{"compound": "single-layer ZrSe2 stacked on polar single-layer Ga2Se3 with the α-In2Se3 structure", "system": "1×1/1×1 stacking, polar layer strained to match, polarization pointing toward ZrSe2 on its tetrahedral side", "method": "r2SCAN+rVV10", "remark": "not checked against measurements; rough, as the gap is nearly or fully closed", "valence band discontinuity (E_v of ZrSe2 minus E_v of the polar layer) [eV]": -0.798, "valence band maximum of ZrSe2 relative to the vacuum level below the polar layer [eV]": -7.200, "ΔE_C (ZrSe2 − polar layer) [eV]": -1.480, "conduction band minimum of ZrSe2 relative to the vacuum level below the polar layer [eV]": -6.371}
{"compound": "stack of pseudomorphic GaP on Si(001)", "system": "IF2", "method": "r2SCAN meta-GGA", "remark": "the same calculation in HSE06 missed its lab check", "valence band offset (VBM of Si less that of GaP) [eV]": 0.69}
{"compound": "single-layer SnSe2 stacked on polar single-layer In2S3 with the α-In2Se3 structure", "system": "1×1/1×1 stacking, polar layer strained to match, polarization pointing toward SnSe2 on its tetrahedral side", "method": "HSE06 on r2SCAN+rVV10 geometries", "remark": "not checked against measurements", "valence band discontinuity (E_v of SnSe2 minus E_v of the polar layer) [eV]": -0.567, "valence band maximum of SnSe2 relative to the vacuum level below the polar layer [eV]": -8.244, "conduction band minimum of SnSe2 relative to the vacuum level below the polar layer [eV]": -6.753}
{"compound": "Hf0.5Zr0.5O2/SiO2/Si(001) stack", "system": "interface 4, the lower (001) face of Si against SiO2", "method": "HISS", "remark": "one small model of the interface; the same calculation in HSE06 missed its lab check", "VBO (VBM of Si minus VBM of amorphous SiO2) [eV]": 4.29, "electron barrier height from the Si CBM to the amorphous SiO2 CBM [eV]": 2.84}
{"compound": "a stack of Al2O3 on 4H-SiC(0001)", "system": "interface 2, the C face, (000-1), of 4H-SiC against Al2O3", "method": "TASK", "remark": "one small model of the interface; the same calculation in HSE06 missed its lab check", "valence band offset (VBM of 4H-SiC less that of amorphous Al2O3) [eV]": 2.26, "conduction band offset (CBM of amorphous Al2O3 less that of 4H-SiC) [eV]": 0.90}
{"compound": "stack of SiO2 on relaxed Si0.5Ge0.5(001)", "system": "IF1", "method": "HSE06 hybrid DFT", "remark": "one small model of the interface; the alloy is an ordered stand-in; this method missed its lab check", "height of the Si0.5Ge0.5 valence band maximum above that of amorphous SiO2 [eV]": 4.28, "conduction band step going from Si0.5Ge0.5 up to amorphous SiO2 [eV]": 2.27}
{"compound": "a stack of amorphous ZrO2 on amorphous SiO2", "system": "interface 2", "method": "HSE06 hybrid DFT", "remark": "one small model of the interface; this method missed its lab check", "ΔE_V, E_V(a-ZrO2) − E_V(a-SiO2) [eV]": 0.46, "ΔE_C = E_C(a-SiO2) − E_C(a-ZrO2) [eV]": 1.95}
{"compound": "stack of SiO2 on 4H-SiC(1-100)", "system": "IF2", "method": "TASK", "remark": "one small model of the interface; the same calculation in HSE06 missed its lab check", "valence band offset (VBM of 4H-SiC less that of amorphous SiO2) [eV]": 2.30, "conduction band offset (CBM of amorphous SiO2 less that of 4H-SiC) [eV]": 3.24}
{"compound": "stack of SiO2 on Si(001) (model 4)", "system": "IF1", "method": "HISS", "remark": "one small model of the interface; the same calculation in HSE06 missed its lab check", "VBO (VBM of Si minus VBM of amorphous SiO2) [eV]": 3.86, "electron barrier height from the Si CBM to the amorphous SiO2 CBM [eV]": 3.27}
{"compound": "stack of pseudomorphic Si0.5Ge0.5 on Si(001)", "system": "IF1", "method": "r2SCAN meta-GGA", "remark": "the same calculation in HSE06 missed its lab check", "valence band offset (VBM of Si0.5Ge0.5 less that of Si) [eV]": 0.48}
{"compound": "monolayer MoS2 on a polar monolayer of CuInP2S6", "system": "2×2 on 1×1 cells, the polar layer strained to fit, the polar layer's dipole away from MoS2, which lies on its side without the Cu", "method": "rev-vdW-DF2", "remark": "not checked against measurements", "valence band discontinuity (E_v of MoS2 minus E_v of the polar layer) [eV]": 0.432, "valence band maximum of MoS2 relative to the vacuum level below the polar layer [eV]": -5.707, "ΔE_C (MoS2 − polar layer) [eV]": 0.899, "conduction band minimum of MoS2 relative to the vacuum level below the polar layer [eV]": -3.949}
{"compound": "amorphous InGaZn4O7 layer capped with amorphous Al2O3", "system": "IF2", "method": "HSE06 hybrid DFT", "remark": "one small model of the interface; this method missed its lab check", "ΔE_V, E_V(a-InGaZn4O7) − E_V(a-Al2O3) [eV]": 0.10, "ΔE_C = E_C(a-Al2O3) − E_C(a-InGaZn4O7) [eV]": 2.86}
{"compound": "single-layer PtSe2 stacked on polar single-layer Ga2Se3 with the α-In2Se3 structure", "system": "1×1 on 1×1 supercell, polar layer strained to match, polarization pointing away from PtSe2, which sits on the sixfold-coordinated side", "method": "r2SCAN+rVV10", "remark": "not checked against measurements", "valence band discontinuity (E_v of PtSe2 minus E_v of the polar layer) [eV]": 0.389, "valence band maximum of PtSe2 relative to the vacuum level below the polar layer [eV]": -4.465, "ΔE_C (PtSe2 − polar layer) [eV]": 0.547, "conduction band minimum of PtSe2 relative to the vacuum level below the polar layer [eV]": -2.932}
{"compound": "a stack of amorphous La2O3 on amorphous HfO2", "system": "interface 2", "method": "HISS", "remark": "one small model of the interface; the same calculation in HSE06 missed its lab check", "ΔE_V, E_V(a-La2O3) − E_V(a-HfO2) [eV]": 0.89, "ΔE_C = E_C(a-HfO2) − E_C(a-La2O3) [eV]": 0.11}
{"compound": "HfS2/CuInP2S6 heterostructure (monolayer on polar monolayer)", "system": "√3×√3 on 1×1, 30° twist, polar layer lattice-matched by strain, its polarization P directed away from HfS2, contact at its Cu-free surface", "method": "HSE06 on r2SCAN+rVV10 geometries", "remark": "not checked against measurements", "valence band discontinuity (E_v of HfS2 minus E_v of the polar layer) [eV]": 0.137, "valence band maximum of HfS2 relative to the vacuum level below the polar layer [eV]": -6.513, "ΔE_C (HfS2 − polar layer) [eV]": -0.240, "conduction band minimum of HfS2 relative to the vacuum level below the polar layer [eV]": -4.424}
{"compound": "stack of amorphous HfO2 on monolayer WSe2", "system": "IF2", "method": "TASK", "remark": "one small model of the interface; the same calculation in HSE06 missed its lab check", "valence band offset (VBM of monolayer WSe2 less that of amorphous HfO2) [eV]": 1.83, "conduction band offset (CBM of amorphous HfO2 less that of monolayer WSe2) [eV]": 2.00}
{"compound": "stack of HfO2/SiO2 on Si(001) (model 2)", "system": "interface 3, the second interface of SiO2 with HfO2", "method": "HISS", "remark": "one small model of the interface; the same calculation in HSE06 missed its lab check", "ΔE_V, E_V(a-SiO2) − E_V(a-HfO2) [eV]": -0.97, "ΔE_C = E_C(a-HfO2) − E_C(a-SiO2) [eV]": -1.22}
{"compound": "stack of HfO2 on GaAs(110)", "system": "interface 1, the upper (110) face of GaAs against HfO2", "method": "HISS", "remark": "one small model of the interface; the same calculation in HSE06 missed its lab check", "height of the GaAs valence band maximum above that of amorphous HfO2 [eV]": 3.95, "conduction band step going from GaAs up to amorphous HfO2 [eV]": 0.78}
{"compound": "a stack of amorphous Al2O3 on amorphous InGa3Zn2O8", "system": "interface 1", "method": "HISS", "remark": "one small model of the interface; the same calculation in HSE06 missed its lab check", "ΔE_V, E_V(a-InGa3Zn2O8) − E_V(a-Al2O3) [eV]": -0.20, "ΔE_C = E_C(a-Al2O3) − E_C(a-InGa3Zn2O8) [eV]": 2.90}
{"compound": "stack of amorphous SiO2 on β-Ga2O3(-201)", "system": "IF1", "method": "TASK", "remark": "one small model of the interface; the same calculation in HSE06 missed its lab check", "valence band offset (VBM of β-Ga2O3 less that of amorphous SiO2) [eV]": 0.96, "conduction band offset (CBM of amorphous SiO2 less that of β-Ga2O3) [eV]": 3.32}
{"compound": "stack of SiO2 on Si3N4", "system": "IF1", "method": "HISS", "remark": "one small model of the interface; the same calculation in HSE06 missed its lab check", "ΔE_V, E_V(a-Si3N4) − E_V(a-SiO2) [eV]": 2.64, "ΔE_C = E_C(a-SiO2) − E_C(a-Si3N4) [eV]": 0.63}
{"compound": "a stack of h-BN on monolayer WSe2", "system": "interface 1", "method": "TASK", "remark": "the same calculation in HSE06 missed its lab check", "valence band offset (VBM of monolayer WSe2 less that of h-BN) [eV]": 1.32, "conduction band offset (CBM of h-BN less that of monolayer WSe2) [eV]": 3.07}
{"compound": "Si4O5N2 deposited on Si(001)", "system": "IF2", "method": "TASK", "remark": "one small model of the interface; the same calculation in HSE06 missed its lab check", "VBO (VBM of Si minus VBM of amorphous Si4O5N2) [eV]": 2.14, "electron barrier height from the Si CBM to the amorphous Si4O5N2 CBM [eV]": 3.48}
{"compound": "stack of amorphous HfO2 on amorphous SiO2 (model 2)", "system": "IF2", "method": "HSE06 hybrid DFT", "remark": "one small model of the interface; this method missed its lab check", "ΔE_V, E_V(a-HfO2) − E_V(a-SiO2) [eV]": 0.52, "ΔE_C = E_C(a-SiO2) − E_C(a-HfO2) [eV]": 1.40}
{"compound": "a stack of Al2O3 on Ga-terminated GaAs(001)", "system": "interface 2, the lower cation-terminated (001) face of GaAs against Al2O3", "method": "TASK", "remark": "one small model of the interface; the same calculation in HSE06 missed its lab check", "height of the GaAs valence band maximum above that of amorphous Al2O3 [eV]": 2.32, "conduction band step going from GaAs up to amorphous Al2O3 [eV]": 2.24}
{"compound": "single-layer BN stacked on polar single-layer In2Te3 with the α-In2Se3 structure", "system": "√3×√3 on 1×1 cells, rotated by 30°, the polar layer strained to fit, the polar layer's dipole away from BN, which lies on its sixfold side", "method": "rev-vdW-DF2", "remark": "not checked against measurements", "valence band discontinuity (E_v of BN minus E_v of the polar layer) [eV]": -0.653, "valence band maximum of BN relative to the vacuum level below the polar layer [eV]": -5.445, "ΔE_C (BN − polar layer) [eV]": 3.403, "conduction band minimum of BN relative to the vacuum level below the polar layer [eV]": -0.776}
{"compound": "monolayer H-MoTe2 on a polar monolayer of CuInP2S6", "system": "√3×√3 on 1×1 cells, rotated by 30°, the polar layer strained to fit, the polar layer's dipole away from H-MoTe2, which lies on its side without the Cu", "method": "HSE06 on r2SCAN+rVV10 geometries", "remark": "not checked against measurements", "valence band offset (H-MoTe2's edge minus the polar layer's) [eV]": 1.870, "valence band edge of H-MoTe2 relative to the vacuum below the polar layer [eV]": -4.733, "conduction band offset (H-MoTe2's edge minus the polar layer's) [eV]": 0.575, "conduction band edge of H-MoTe2 relative to the vacuum below the polar layer [eV]": -3.194}
{"compound": "stack of amorphous HfO2 on monolayer MoS2", "system": "IF1", "method": "r2SCAN+rVV10", "remark": "one small model of the interface; the same calculation in HSE06 missed its lab check", "valence band offset (VBM of monolayer MoS2 less that of amorphous HfO2) [eV]": 0.41, "conduction band offset (CBM of amorphous HfO2 less that of monolayer MoS2) [eV]": 2.27}
{"compound": "stack of HfO2/SiO2 on Si0.75Ge0.25(001) strained to Si", "system": "interface 2, the first interface of SiO2 with HfO2", "method": "HISS", "remark": "one small model of the interface; the alloy is an ordered stand-in; the same calculation in HSE06 missed its lab check", "ΔE_V, E_V(a-SiO2) − E_V(a-HfO2) [eV]": -0.39, "ΔE_C = E_C(a-HfO2) − E_C(a-SiO2) [eV]": -1.79}
{"compound": "pseudomorphic Al0.25Ga0.75As on GaAs(001)", "system": "IF2", "method": "TASK", "remark": "the alloy is an ordered stand-in; the same calculation in HSE06 missed its lab check", "valence band offset (VBM of GaAs less that of Al0.25Ga0.75As) [eV]": 0.16}
{"compound": "a stack of Si3N4 on the polar faces of GaN", "system": "interface 2, the N face, (000-1), of GaN against Si3N4", "method": "TASK", "remark": "one small model of the interface; the same calculation in HSE06 missed its lab check", "height of the GaN valence band maximum above that of amorphous Si3N4 [eV]": -0.37, "conduction band step going from GaN up to amorphous Si3N4 [eV]": 1.77}
{"compound": "stack of pseudomorphic Si0.75Ge0.25 on Si(001)", "system": "IF1", "method": "TASK", "remark": "the same calculation in HSE06 missed its lab check", "valence band offset (VBM of Si0.75Ge0.25 less that of Si) [eV]": 0.25}